Calculated properties

At the HSE level, Au2CuPbTe4 in I-42m shows a computed VBM–CBM gap of 0.00 eV.
At the HSE level, N3 Sc2 Ti1 in P3̄m1, #164 shows a computed VBM–CBM gap of 0.00 eV.
According to r²SCAN, Cd1 Ge1 Mn1 in P4/nmm, #129 (on the lattice of CdMnSi) has a computed VBM–CBM gap of 0.00 eV.
At the TASK level, Hf1 Sb1 Te4 in C2, #5 shows a computed VBM–CBM gap of 0.00 eV.
At the HSE level, Bi3 Cr1 S2 Se6 in C2/m, #12 shows a computed VBM–CBM gap of 0.00 eV.
According to HSE, H8 Pb1 Sr2 in C2/m, #12 (on the lattice of Sr2SnH8) has a computed VBM–CBM gap of 2.08 eV.
According to rVV10, C5H7N11O6 in P-1 (at 1 GPa) has a computed VBM–CBM gap of 1.58 eV.
According to HSE, Na4 O5 W1 in I4, #79 has a computed VBM–CBM gap of 5.27 eV.
At the r²SCAN+D3(BJ) level, C₁₈H₄Cl₄As₄S₄ in P1̄, #2 (at 1 GPa) shows a computed VBM–CBM gap of 0.89 eV.
According to rVV10, CSe2 in Cmce (at 1 GPa) has a computed VBM–CBM gap of 1.42 eV.
At the PBEsol+SOC level, Co3 Ni1 in P6₃/mmc, #194 (-0.8% uniaxial strain along [1-100]) shows a computed VBM–CBM gap of 0.00 eV.
According to rVV10, C₅₀H₆₀N₄S₂ in P1̄, #2 (remark: doubtful: the cell isn't fully relaxed) has a computed VBM–CBM gap of 0.60 eV.
According to PBEsol+D3(BJ), Kr in Fm3̄m, #225 has a computed VBM–CBM gap of 7.16 eV. In experiments on Kr (solid), the band gap is 11.6 eV (ionization to conduction band bottom).
At the HISS level, H4 Mn1 N1 S6 Sb3 in R3, #146 shows a computed VBM–CBM gap of 2.62 eV.
According to evGW0@r²SCAN, Al1 In5 N7 Y1 in R3m, #160 has a computed VBM–CBM gap of 1.33 eV.
According to r²SCAN, Cd3 Se1 Te2 in C2/c, #15 has a computed VBM–CBM gap of 0.00 eV.
According to HSE, WMo2Se6 in P-6m2 has a computed VBM–CBM gap of 1.50 eV.
At the DFT-LDA level, Ti2TaMoC3 in P1 shows a computed VBM–CBM gap of 0.00 eV.
At the rVV10 level, ordered HfS₁.₅Se₀.₅ in R3m, #160 (remark: doubtful: the gap is so narrow that the bands may be crossed or inverted) shows a computed VBM–CBM gap of 0.14 eV.
At the r²SCAN+D4 level, Ba2Bi2O5 in P21/c shows a computed VBM–CBM gap of 2.30 eV.
At the HSE level, Ge2 Ir1 Pt1 Si2 in R3̄m, #166 shows a computed VBM–CBM gap of 0.00 eV.
According to GGA-PBEsol, Co6GaAl5 in Cmmm (-0.5% biaxial strain in the (001) plane) has a computed VBM–CBM gap of 0.00 eV.
According to N12-SX, trigonal BaSi₂ (+1.5% biaxial strain in the (11-20) plane, other dimensions held) has a computed VBM–CBM gap of 0.00 eV. Experimentally, unstrained BaSi2 (orthorhombic) has a band gap of 1.3 eV (polycrystal, resistivity vs temperature).
At the HSE level, chalcopyrite CdSiAs₂ shows a computed VBM–CBM gap of 1.46 eV. Experiment gives it a band gap of 1.6 eV.